HSE06 on r2SCAN geometries gives an In atom (bonded to 5 O; 3.72 Å from the defect) at an O vacancy with one H 3.3 Å away (charge -1; as H on metal; the missing O was bonded to 1 In and 2 Ga; the metals nearest to the vacant site are In at 1.5 Å, Ga at 1.7 Å, Ga at 2.7 Å, Ga at 3.5 Å and In at 3.7 Å) in amorphous In-Ga-O with In:Ga = 1:1 (remark: such values missed their lab check, which had only other elements; a learned potential made the glass; metals trap two of the electrons, and in HSE06 such forms are almost never as stable as charge +1) a ¹¹⁵In NMR quadrupolar coupling parameter C_Q of 158 MHz.
rev-vdW-DF2 predicts that a 5-layer stack of BN in Ab Ca Ab Bc Cb stacking (anion positions in capital letters, lowest atomic plane first) (remark: not checked against measurements; this method probably binds layers somewhat too strongly) has an interlayer binding energy per interface of 21.27 meV Å⁻².
ωB97M-V//r2SCAN+rVV10 predicts that InMe3 adsorbed on Ge(110), with one H on each top Ge atom (not dissociated, surface concentration 0.74E14 cm-2) (remark: not checked against measurements) has a ΔE_ads (negative means binding) of -0.50 eV.
RPBE//rev-vdW-DF2 predicts that HCOOH adsorbed on Mo(321) precovered with 6.3 Br per nm² (1.11 nm² cell) (remark: the same calculation in rev-vdW-DF2 missed its lab check on clean surfaces) has a binding energy to the surface (negative if bound) of 0.42 eV and an E_ads − E_ads(clean surface), positive if weaker of 1.49 eV.
RPBE//rev-vdW-DF2 gives the reaction Mo((CH3)3CN)2(N(CH3)2)2(g) + 2 SiH4(g) → MoSi2(s) + 2 (CH3)3CNH2(g) + 2 CH3NCH2(g) + 3 H2(g) (remark: this method missed its lab check, putting depositions too far uphill) a ZPE-uncorrected reaction energy (electronic energies only) of -1.09 eV, a ΔG_rxn (200 °C, each gas at 1 bar) of -3.63 eV, a ΔG_rxn (300 °C, each gas at 1 bar) of -4.14 eV and a ΔG_rxn (400 °C, each gas at 1 bar) of -4.66 eV.
transition-state theory on r2SCAN+rVV10 predicts that the reaction (O)2Ti(NMe2)2* + H2O → (O)2Ti(NMe2)(OH)* + HNMe2 (co-reactant's ligand exchange; following O-H* + Ti(NMe2)4 → O-Ti(NMe2)3* + HNMe2 and then O-H* + O-Ti(NMe2)3* → (O)2Ti(NMe2)2* + HNMe2; the grafted Ti is bonded to two O of the surface) on hydroxylated anatase TiO2(001), with 4.7 terminal OH per nm² (1.28 nm² cell) (remark: this method missed its lab check on barriers; other bonds change too; the starting fragment isn't quite the equation's) has a log k (base 10, s⁻¹) referenced to the adsorbed state, T = 100 °C of 2.0, a log k (base 10, s⁻¹) referenced to the adsorbed state, T = 200 °C of 4.2, a log k (base 10, s⁻¹) referenced to the adsorbed state, T = 300 °C of 5.5 and a log k (base 10, s⁻¹) referenced to the adsorbed state, T = 400 °C of 6.5.
PBEsol on r2SCAN geometries gives bismuth interstitial in amorphous Ru₈₀P₂₀ (inserted into the largest voids, then relaxed, average over sites) (remark: the same calculation in r2SCAN missed its lab check; a learned potential made the glass; other atoms move most in some hops; single hops understate the barrier to diffusion) an energy barrier of the most facile single hop of 2.27 eV.
DD-RSH-CAM predicts that As on the Zn site in dizinc stannate [P4₁22] (lattice site of multiplicity 4 and Wyckoff letter a, bonded to 6 O, bond lengths averaging 2.13 Å) (remark: this charge state isn't settled) has a minimum As–O interatomic distance in charge state +3 of 1.81 angstrom, an off-center distance of the As dopant, charge state +3 of 0.09 angstrom, a minimum As–O interatomic distance in charge state +1 of 1.82 angstrom and an off-center distance of the As dopant, charge state +1 of 0.10 angstrom.
r2SCAN on PBEsol geometries gives randomly placed I atoms on Ta sites in Ta [Im-3m] (3.0 per 100 lattice sites) an approx. Ta share of PDOS(E_F) of 99 % and an approx. I share of PDOS(E_F) of 1 %.
r2SCAN meta-GGA gives the Si-As pair (Si_{Ge}–As_{Ge}) in rutile germanium(IV) oxide [P4₂/mnm] (charge -1, C2v symmetry, local vibrational mode: the only one, in a phonon gap) (remark: its lab check passed, but had no case like this; may lie within the host's longitudinal optical band) a harmonic wavenumber ν̃ of 486 1/cm and an ω_harm (defect ²⁸Si → ³⁰Si) of 484 1/cm.
r2SCAN+rVV10 predicts that the band of the rock of CH3 bonded to Si (mixed with the antisymmetric Si-C stretch of CH3 bonded to Si; the 3rd highest in wavenumber of 3 such; 3 modes per cell) at the reacting site after the step SiMe3Cl → SiMe3* + Cl* on bare m-HfO₂(-111) (supercell cross-section 1.3 nm²) (remark: such values missed their lab check in r2SCAN+rVV10; the product may have lower forms) has an intensity-weighted harmonic frequency ΣI_iω_i/ΣI_i of 685 1/cm and a harmonic wavenumber after deuteration (H → D) of 546 1/cm.
r2SCAN+rVV10 gives the reaction W-O + H2 → W-H + H-O of one molecule with one W-O bond in amorphous WO3 (at one 1.83 Å bond picked as typical, with the attacked W bonded to 6 O, and the leaving O to 2 W at an angle of 112° to the bond, with the molecule beside it, before it reacts) (remark: a learned potential made the glass; its cells are open ones, with large voids) a q_Bader(attacked W) of 2.98 e, a net Bader charge on the departing O of -1.06 e, a Bader effective charge of the attacking H atom from the molecule of 0.01 e and a QTAIM charge of the transferred H atom of -0.01 e.
optB86b-vdW gives an antiparallel heterostructure with MgCl₂ as the upper layer and HfS₂ as the lower layer, at the midpoint of the AbC AcB to AbC BaC sliding path (sites labeled bottom to top, uppercase for anions and lowercase for cations, strained to the same lattice parameter) (remark: not checked against measurements) an E_tot − E_tot(AbC AcB stacking) of 14.10 meV per unit cell, a vertical distance between the nearest atomic planes of adjacent layers of 3.177 angstrom and an electrostatic potential offset between vacuum plateaus (top minus bottom) of 89.2 mV.
ωB97M-V//ωB97X-D3(BJ) gives the gas-phase oxidative addition Ir(EtCp)(CO) + CH3CH2I → Ir(C2H5)(EtCp)I(CO) a κ_Eck at 100 °C for the highest TS along the path on the singlet PES of 1, a κ_Eck at 200 °C for the highest TS along the path on the singlet PES of 1, a κ_Eck at 300 °C for the highest TS along the path on the singlet PES of 1 and a κ_Eck at 400 °C for the highest TS along the path on the singlet PES of 1.
r2SCAN+rVV10//rev-vdW-DF2 predicts that the dissociation step *CH₂CO → *CH₂ + *CO on the (100) facet of Ir (remark: not checked against measurements) has a ΔE of reaction with adsorbates at infinite separation of -0.65 eV.
TASK on r2SCAN+rVV10 geometries predicts that a short-circuited Mo(110)/Hf₀.₅Zr₀.₅O₂(001)/Mo(110) capacitor with a polar Pca2_1 film (film of 8 cation layers, cation-ordered alloy, lattice-matched bcc Mo, sharp interfaces and one domain, cubic fluorite as the P = 0 reference, first metal plane of the top electrode made of Ru, P down, away from the top interface) (remark: the same calculation in HSE06 missed its lab check) has an electron SBH at the interface on the tail side of the polarization vector of 2.20 eV, an electron barrier Φ_e at the interface with positive bound polarization charge of 1.80 eV, a hole injection barrier at the electrode from which the polarization points away of 3.12 eV and a hole injection barrier at the electrode to which the polarization points of 3.52 eV.